Simulation summary

Q: What does r²SCAN give for Cd2O(O2) (P21/c)?
A: The G-modulus is 31 GPa and the Young modulus is 86 GPa.

Task: estimate the r²SCAN result for monoclinic Ir$_9$Rh$_{14}$Tb$_8$Ba$_4$ (P2/m, No. 10).
Answer: G-modulus 45 GPa and Young modulus 119 GPa

Task: estimate the r2SCAN+rVV10 result for the orthorhombic Pd$_2$Ca$_2$Ge(131) surface (Cmce, No. 64).
Answer: electron work function 3.42 eV

Q: What does r²SCAN give for rhombohedral Hf$_3$ScCaN$_5$ (R3m, No. 160)?
A: The G-modulus is 166 GPa and the Young modulus is 399 GPa.

Task: estimate the the study of a defect (r2SCAN+rVV10, along one configuration coordinate) result for a B substitutional on C in rhombohedral MgCN$_2$ (R$\bar{3}$m, No. 166).
Answer: acceptor emission bandwidth at RT 0.59 eV and HR factor of the defect 12.6

Task: estimate the r²SCAN result for trigonal CuIr$_4$ (P$\bar{3}$m1, No. 164).
Answer: magnetic moment per atom 0.00 μB/atom

Q: What does r2SCAN0 give for monoclinic ordered Mg$_2$Sn$_{0.125}$Si$_{0.875}$O$_4$ (Cm, No. 8)?
A: The calculated E$_{gap}$ is 6.71 eV.

Task: estimate the r2SCANh result for Sr5Cu12GeSi6Se24 (C2).
Answer: magnetic moment per atom 0.00 μB/atom

Q: What does r2SCAN+rVV10 give for the (10-11) surface of TcHg7GeAs6P6 (R3) (remark: perhaps lowered by a distortion)?
A: The specific surface energy is 0.36 J/m2.

Q: What does r2SCAN+rVV10 give for tetragonal Zr$_2$Te (P4/nmm, No. 129)?
A: The calculated E$_{gap}$ is 0.00 eV.

Task: estimate the r²SCAN result for Ca3Pt4Ge13 (Pm-3n).
Answer: volumetric mass density 8.16 g cm⁻³, energy above the convex hull of competing phases 124 meV atom⁻¹, cohesion energy 4.37 eV per atom and DOS(E$_F$) 0.28 per eV per atom

Task: estimate the r²SCAN result for tetragonal Pt$_2$As (I4/mmm, No. 139).
Answer: E$_f$ -0.18 eV per atom